Calculated properties

reaction of the OH⁻ anion with Si(OH)3–OSiH3 (model compound for SiO2) that cleaves the Si–O linkage in water, 3 further explicit waters, etchant at 1 mol/L, associative path / DLPNO-CCSD(T)/CBS//B3LYP-D4 plus ωB97M-V/SMD solvation (remark: this method missed its lab check; the change with temperature is unreliable) / log10 of the Eyring rate per bond in s⁻¹ (80 °C, 1 mol/L of etchant): 4.1
Si–H bond cleavage in Si(OH)3-H by F⁻ in aqueous solution, 3 further explicit waters, etchant at 1 mol/L, associative path / LC-ωPBE-D3(BJ)/SMD//B3LYP-D4 (remark: this method missed its lab check; the change with temperature is unreliable) / log10 of the Eyring rate per bond in s⁻¹ (80 °C, 1 mol/L of etchant): -1.1
aqueous oxidation of the Si-H bond of Si(SiH3)3-H (a cluster model of silicon) by peracetic acid with HF, 3 further explicit waters, etchant at 1 mol/L, its parts already together, one-step oxidation / LC-ωPBE-D3(BJ)/SMD//B3LYP-D4 (remark: this method missed its lab check; the change with temperature is unreliable; B3LYP-D4 and ωB97M-V disagree, so the saddle may be misplaced) / log10 of the Eyring rate per bond in s⁻¹ (80 °C, 1 mol/L of preassociated etchant): -11.7
the aqueous cleavage of the Si-O bond of Si(NHSiH3)2(OH)-OSiH3 (a cluster model of silicon oxynitride) by acid hydrolysis with H3O⁺, 3 further explicit waters, etchant at 1 mol/L, associative path / LC-ωPBE-D3(BJ)/SMD//B3LYP-D4 (remark: this method missed its lab check; the change with temperature is unreliable) / log10 of the Eyring rate per bond in s⁻¹ (80 °C, 1 mol/L of etchant): 2.2 / log10 of the Eyring rate per bond in s⁻¹ (160 °C, 1 mol/L of etchant): 2.0
Si-N hydrolysis in Si(NH2)2(OH)-NHSiH3 (SiN cluster model, aqueous, F⁻-assisted), 3 further explicit waters, etchant at 1 mol/L, associative path / r2SCAN-D4/SMD//B3LYP-D4 (remark: this method missed its lab check; the change with temperature is unreliable; ωB97M-V's Si-N barriers are far below those from measured etch rates) / log10 of the Eyring rate per bond in s⁻¹ (80 °C, 1 mol/L of etchant): 1.3
the aqueous cleavage of the Si-C bond of Si(OH)3-CH2SiH3 (a cluster model of SiC or SiCO) by water (helped by NH3), 3 further explicit waters, etchant at 1 mol/L, associative path / PBE0-D3(BJ)/SMD//B3LYP-D4 (remark: this method missed its lab check; the change with temperature is unreliable) / log10 of the Eyring rate per bond in s⁻¹ (80 °C, 1 mol/L of etchant): -8.3
the aqueous cleavage of the Ge-O bond of Ge(OH)3-OGe(OH)3 (a cluster model of GeO2) by H2SO4, 3 further explicit waters, etchant at 1 mol/L, its parts already together, associative path / ωB97M-V/C-PCM//B3LYP-D4 (remark: this method missed its lab check; the change with temperature is unreliable) / log10 of the Eyring rate per bond in s⁻¹ (80 °C, 1 mol/L of preassociated etchant): 5.9 / log10 of the Eyring rate per bond in s⁻¹ (160 °C, 1 mol/L of preassociated etchant): 5.0
aqueous cleavage of the Si-Cl bond of Si(OSiH3)2(OH)-Cl (a cluster model of SiO2 with leftover Cl) by water, 3 further explicit waters, in pure water, associative path / ωB97M-V/C-PCM//B3LYP-D4 (remark: this method missed its lab check; the change with temperature is unreliable) / log10 of the Eyring rate per bond in s⁻¹ (80 °C, in pure water): 5.1 / log10 of the Eyring rate per bond in s⁻¹ (160 °C, in pure water): 5.0
the aqueous cleavage of the Hf-O bond of Hf(OH)3-OHf(OH)3 (a cluster model of HfO2) by F⁻, 3 further explicit waters, etchant at 1 mol/L, a path on which the metal first binds the new group / ωB97M-V/C-PCM//B3LYP-D4 (remark: this method missed its lab check; the change with temperature is unreliable; the metal has fewer neighbors than in many solids, so may react far more easily than its film; the metal may hold too few waters; ωB97M-V's barriers on metals are below measured ones; forms with a further bridge, which can be much lower, were left out) / log10 of the Eyring rate per bond in s⁻¹ (80 °C, 1 mol/L of etchant): 2.2
aqueous Ga–O hydrolysis (cluster: Ga(OH)2(H2O)-OGa(OH)2(H2O), model for: Ga2O3, reagent: H2O, assisting species: NH3), 3 further explicit waters, etchant at 1 mol/L, hydrolysis / LC-ωPBE-D3(BJ)/SMD//B3LYP-D4 (remark: this method missed its lab check; the change with temperature is unreliable; the metal has fewer neighbors than in many solids, so may react far more easily than its film; the metal may hold too few waters; ωB97M-V's barriers on metals are below measured ones; forms with a further bridge, which can be much lower, were left out) / log10 of the Eyring rate per bond in s⁻¹ (80 °C, 1 mol/L of etchant): 7.7
Ge–Si bond cleavage in GeH2(SiH3)-SiH3 (a cluster model of SiGe) by HF together with H3O⁺ in aqueous solution, 3 further explicit waters, etchant at 1 mol/L, its parts already together, direct path with no adduct / PBE0-D3(BJ)/SMD//B3LYP-D4 (remark: this method missed its lab check; the change with temperature is unreliable; ωB97M-V's barriers for Ge and SiGe are far above those from measured etch rates) / log10 of the Eyring rate per bond in s⁻¹ (80 °C, 1 mol/L of preassociated etchant): -24.5
the aqueous cleavage of the W-O bond of WO2(OH)-OWO2OH (a cluster model of WO3) by NH2OH (by its O), 3 further explicit waters, etchant at 1 mol/L, a path on which the metal first binds the new group / PBE0-D3(BJ)/SMD//B3LYP-D4 (remark: this method missed its lab check; the change with temperature is unreliable; rough, as its top isn't a saddle; B3LYP-D4 and ωB97M-V disagree, so the saddle may be misplaced; the metal has fewer neighbors than in many solids, so may react far more easily than its film; the metal may hold too few waters; ωB97M-V's barriers on metals are below measured ones; forms with a further bridge, which can be much lower, were left out) / log10 of the Eyring rate per bond in s⁻¹ (80 °C, 1 mol/L of etchant): 4.7
Si–N bond cleavage in Si(NH2)2F-N(SiH3)2 (silicon nitride cluster model) via acid hydrolysis with aqueous H3O⁺, 3 further explicit waters, etchant at 1 mol/L, associative path / r2SCAN-D4/SMD//B3LYP-D4 (remark: this method missed its lab check; the change with temperature is unreliable; probably overstates the barrier, as another protonated group would leave first; ωB97M-V's Si-N barriers are far below those from measured etch rates) / log10 of the Eyring rate per bond in s⁻¹ (80 °C, 1 mol/L of etchant): 7.0 / log10 of the Eyring rate per bond in s⁻¹ (160 °C, 1 mol/L of etchant): 7.0
Si–C bond-breaking reaction of Si(OH)3-CH2SiH3 (a cluster modeling SiC or SiCO) with F⁻ in water, 6 further explicit waters, etchant at 1 mol/L, associative path / r2SCAN-D4/SMD//B3LYP-D4 (remark: this method missed its lab check; the change with temperature is unreliable) / log10 of the Eyring rate per bond in s⁻¹ (80 °C, 1 mol/L of etchant): -6.7
F⁻-assisted hydrolysis of the Si–O bond in Si(OSiH3)2(OH)-OSiH3 (SiO2 cluster model) in aqueous solution, 3 further explicit waters, etchant at 1 mol/L, associative path / PBE0-D3(BJ)/SMD//B3LYP-D4 (remark: this method missed its lab check; the change with temperature is unreliable) / log10 of the Eyring rate per bond in s⁻¹ (80 °C, 1 mol/L of etchant): 0.4
aqueous cleavage of the Si-O bond of Si(CH3)(OH)2-OSiH3 (a cluster model of a low-k organosilicate) by water (helped by H2PO4⁻), 3 further explicit waters, etchant at 1 mol/L, associative path / PBE0-D3(BJ)/SMD//B3LYP-D4 (remark: this method missed its lab check; the change with temperature is unreliable) / log10 of the Eyring rate per bond in s⁻¹ (80 °C, 1 mol/L of etchant): -0.4 / log10 of the Eyring rate per bond in s⁻¹ (160 °C, 1 mol/L of etchant): 0.2
splitting of the silicon model compound SiH(SiH3)2-SiH3 at the Si-Si bond by the HF2⁻ anion in water, 3 further explicit waters, etchant at 1 mol/L, associative path / PBE0-D3(BJ)/SMD//B3LYP-D4 (remark: this method missed its lab check; the change with temperature is unreliable) / log10 of the Eyring rate per bond in s⁻¹ (80 °C, 1 mol/L of etchant): -6.3
the aqueous cleavage of the Si-O bond of SiF3-OSiH3 (a cluster model of SiO2) by HF, 3 further explicit waters, etchant at 1 mol/L, associative path / ωB97M-V/C-PCM//B3LYP-D4 (remark: this method missed its lab check; the change with temperature is unreliable) / log10 of the Eyring rate per bond in s⁻¹ (80 °C, 1 mol/L of etchant): 4.9
neutral aqueous hydrolysis of SiH3-Cl at the Si–Cl bond, 3 further explicit waters, in pure water, associative path / PBE0-D3(BJ)/SMD//B3LYP-D4 (remark: this method missed its lab check; the change with temperature is unreliable) / log10 of the Eyring rate per bond in s⁻¹ (80 °C, in pure water): 9.0 / log10 of the Eyring rate per bond in s⁻¹ (160 °C, in pure water): 8.6
the aqueous cleavage of the Si-H bond of SiH-H on an edge of a ten-atom cage cut from silicon and capped with H, as on a (100) face (a cluster model of silicon) by HF2⁻, 3 further explicit waters, etchant at 1 mol/L, associative path / ωB97M-V/C-PCM//B3LYP-D4 (remark: this method missed its lab check; the change with temperature is unreliable; a structure keeps a stray imaginary mode; the vibrations don't confirm a saddle; B3LYP-D4 and ωB97M-V disagree, so the saddle may be misplaced) / log10 of the Eyring rate per bond in s⁻¹ (80 °C, 1 mol/L of etchant): -3.7
splitting of the silicon model compound Si(SiH3)2F-SiH3 at the Si-Si bond by the OH⁻ anion in water, 3 further explicit waters, etchant at 1 mol/L, associative path / PBE0-D3(BJ)/SMD//B3LYP-D4 (remark: this method missed its lab check; the change with temperature is unreliable; rough, as its top isn't a saddle) / log10 of the Eyring rate per bond in s⁻¹ (80 °C, 1 mol/L of etchant): 8.1
the aqueous cleavage of the Si-H bond of Si(SiH3)F2-H (a cluster model of silicon) by water, 3 further explicit waters, in pure water, associative path / DLPNO-CCSD(T)/CBS//B3LYP-D4 plus ωB97M-V/SMD solvation (remark: this method missed its lab check; the change with temperature is unreliable) / log10 of the Eyring rate per bond in s⁻¹ (80 °C, in pure water): 0.5 / log10 of the Eyring rate per bond in s⁻¹ (160 °C, in pure water): 1.4
cleavage of the Ge–O bond in GeH3-OH by aqueous HF2⁻, 3 further explicit waters, etchant at 1 mol/L, associative path / LC-ωPBE-D3(BJ)/SMD//B3LYP-D4 (remark: this method missed its lab check; the change with temperature is unreliable; rough, as its top isn't a saddle) / log10 of the Eyring rate per bond in s⁻¹ (80 °C, 1 mol/L of etchant): 3.4
hydrolytic cleavage of the silicon–carbon bond in Si(OH)3-CH2SiH3 (a molecular model for SiC or SiCO) by H3O⁺ in aqueous acid, no further explicit waters, etchant at 1 mol/L, direct path with no adduct / r2SCAN-D4/SMD//B3LYP-D4 (remark: this method missed its lab check; the change with temperature is unreliable; with so few waters the separated reactants lie too high, so the etchant seems too reactive) / log10 of the Eyring rate per bond in s⁻¹ (80 °C, 1 mol/L of etchant): -4.0 / log10 of the Eyring rate per bond in s⁻¹ (160 °C, 1 mol/L of etchant): -1.5